Computed values

Cu₂NiIrSc₄ (space group R3̄m), neutral copper vacancy defect (Vac_Cu), 32-atom supercell, referenced to the pure elements | r2SCAN | formation enthalpy 0.77 eV
AlInP₂ (space group Aem2), neutral aluminum self-interstitial (Alᵢ), 32-atom supercell, referenced to the pure elements | r2SCAN+rVV10 (remark: doubtful: it includes the strain energy of another functional's geometry) | formation enthalpy 3.78 eV
Ga₄V₂Mg (space group I4/mmm), neutral gallium vacancy defect (Va_Ga), 28-atom supercell, referenced to the pure elements | vdW-DF (remark: doubtful: it includes the strain energy of another functional's geometry) | formation enthalpy 0.36 eV
Zr₄Hf₃N₇ (space group C2/m), neutral interstitial carbon (Cᵢ), 42-atom supercell, referenced to the pure elements | r2SCAN+D3(BJ)-ATM | formation enthalpy 3.94 eV
Al₄In₄PAs₇ (space group R3m), neutral indium vacancy defect (Vac_In) (site 4 of 4), 48-atom supercell, referenced to the pure elements | HSE06 (remark: doubtful: it includes the strain energy of another functional's geometry) | formation enthalpy 3.91 eV
TiSi3TaC5 (space group P3m1), neutral Li interstitial, 40-atom cell, from the pure elements | SOGGA11 | formation enthalpy 0.08 eV
GaRh₈Y₃ (space group Cm), neutral yttrium vacancy defect (Vac_Y) (next to 3 Ga, 12 Rh and 1 Y), 36-atom supercell, referenced to the pure elements | r2SCAN (remark: doubtful: it includes the strain energy of another functional's geometry) | formation enthalpy 2.74 eV
In8P3Sb5 (space group R3m), neutral P vacancy (site 2 of 3), 48-atom cell, from the pure elements | PBEsol (remark: doubtful: it relaxed to a cell whose proportions differ from the given one's by over 8%) | formation enthalpy 1.75 eV
Al₅Cu₅Ag₂ (space group P3m1), neutral silver vacancy defect (Vac_Ag) (next to 9 Ag and 3 Al), 48-atom supercell, referenced to the pure elements | PBEsol (remark: doubtful) | formation enthalpy 0.46 eV
ReNbS₂Te₂ (space group Imm2), neutral tellurium vacancy defect (Vac_Te) (next to 2 Nb and 1 Re), 36-atom supercell, referenced to the pure elements | r2SCAN+SOC (remark: doubtful: it includes the strain energy of another functional's geometry) | formation enthalpy 1.70 eV
AlIn₆Sb₇ (space group Imm2), neutral aluminum self-interstitial (Alᵢ), 28-atom supercell, referenced to the pure elements | TM (remark: doubtful: it includes the strain energy of another functional's geometry) | formation enthalpy 1.91 eV
WMoVSe6, neutral Se vacancy (next to 1 V and 2 W) in a sheet, 27-atom cell, from the pure elements | BEEF-vdW (remark: doubtful: it includes the strain energy of another functional's geometry) | formation enthalpy 2.61 eV
Sc₆N₅ (space group C2/m), neutral nitrogen vacancy defect (Vac_N) (site 3 of 3), Sc-rich case, periodic cell with 33 atoms | HSE06 (remark: doubtful: it includes the strain energy of another functional's geometry) | formation enthalpy 0.23 eV
PbScIO₆ (space group P312), neutral iodine self-interstitial (Iᵢ), 27-atom supercell, referenced to the pure elements | HSE06 (remark: doubtful: it includes the strain energy of another functional's geometry) | formation enthalpy 4.05 eV
TaHf₄SSe₉ (space group P1), neutral tantalum on the hafnium site (Ta_Hf) (site 3 of 4), 30-atom supercell, referenced to the pure elements | mBEEF (remark: doubtful: it includes the strain energy of another functional's geometry) | formation enthalpy 2.00 eV
AlGaCuHf (space group Pmmm), neutral copper on the gallium site (Cu_Ga), 32-atom supercell, referenced to the pure elements | r2SCAN | formation enthalpy 0.88 eV
CuPt₅P (space group P4/mmm), neutral copper on the platinum site (Cu_Pt) (11-fold site), 28-atom supercell, referenced to the pure elements | PBEsol | formation enthalpy 0.05 eV
InIr₇ (space group Fm3̄m), neutral interstitial boron (Bᵢ), Ir-rich case, periodic cell with 32 atoms | LAK (remark: doubtful: it includes the strain energy of another functional's geometry) | formation enthalpy 1.29 eV
AuMn₄C₂As (space group P6̄m2), neutral carbon vacancy defect (Vac_C), 32-atom supercell, referenced to the pure elements | HSE06 (remark: doubtful: it includes the strain energy of another functional's geometry) | formation enthalpy -0.64 eV
Fe₂SrBa₃O₉ (space group P3̄m1), neutral oxygen vacancy defect (Vac_O) (6-fold site), 45-atom supercell, referenced to the pure elements | r2SCAN+rVV10 (remark: not the ground state) | formation enthalpy 1.33 eV
SrPtAl6 (space group P4/mmm), neutral Sr vacancy, 32-atom cell, from the pure elements | PBEsol (remark: doubtful) | formation enthalpy 3.03 eV
NbMo2ReS8 (space group Imm2), neutral S interstitial, 24-atom cell, from the pure elements | r2SCAN+D3(BJ) (remark: doubtful: the cells may differ in a second way, such as a distortion that only some of them made, so their differences needn't come from the stated change) | formation enthalpy 2.46 eV
TiTaCN (space group R3m), neutral C vacancy, 28-atom cell, from the pure elements | rSCAN (remark: doubtful: it includes the strain energy of another functional's geometry) | formation enthalpy 1.61 eV
MoZr₃Si₂ (space group Pmc2₁), neutral silicon vacancy defect (Vac_Si) (9-fold site), 24-atom supercell, referenced to the pure elements | r2SCAN | formation enthalpy 3.26 eV
V2Co2Au (space group P4/mbm), neutral Co-on-Au antisite, 30-atom cell, from the pure elements | MACE-MPA-0 (machine-learned potential) | formation enthalpy 0.32 eV
Ga₃P₂As (space group P3m1), neutral gallium self-interstitial (Gaᵢ), 48-atom supercell, referenced to the pure elements | MACE-MPA-0+D3(BJ) (machine-learned potential) | formation enthalpy 1.87 eV
Pt6Ge3Si (space group C2/m), neutral Pt-on-Ge antisite (8-fold site), 30-atom cell, from the pure elements | SevenNet-l3i5 (machine-learned potential) | formation enthalpy 1.04 eV
Pt2CuAl (space group I4/mmm), neutral Pt-on-Cu antisite, 32-atom cell, from the pure elements | AM05 (remark: doubtful: it includes the strain energy of another functional's geometry) | formation enthalpy 0.58 eV
AgKO₂ (space group Pmmm), neutral potassium vacancy defect (Vac_K), 32-atom supercell, referenced to the pure elements | PBEsol | formation enthalpy 3.33 eV
La2Ir4CuAs3 (space group P-4m2), neutral As vacancy (4-fold site), 40-atom cell, from the pure elements | PBEsol | formation enthalpy 3.61 eV
Sc₇Y (space group Fm3̄m), neutral yttrium vacancy defect (Vac_Y), Y-rich case, periodic cell with 32 atoms | MACE-MPA-0 (machine-learned potential) | formation enthalpy 1.76 eV
Hf5ZrTi2N4 (space group P1), neutral Hf vacancy (site 4 of 4), 36-atom cell, from the pure elements | PET-OMAD-S (machine-learned potential) | formation enthalpy 3.70 eV